Calculations on ZnO with 25% cation-site Cd doping in the layered-hexagonal (h-BN-type) phase, layers held planar (clamped to the wurtzite phase's (0001) plane at +3% biaxial strain, one quasi-random Zn36Cd12O48 cell) with PBEsol (remark: not checked against measurements) yield an a-axis lattice parameter of 3.420 Å and a cell parameter c of 4.758 Å.